Simulation summary

[vdW-DF-cx] In3AlN2As2 (Cm) (remark: doubtful: it includes the strain energy of another functional's geometry): E_form = -0.24 eV per atom
[PBEsol] tetragonal Ga5FeEr (P4/mmm): ρ = 8.249 g/cm³, mean distance to the closest neighbouring atom = 2.577 Å, unit cell dimension a = 4.157 Å, c-axis length = 6.660 Å, average of the 14 shortest interatomic distances from the Er site = 2.986 Å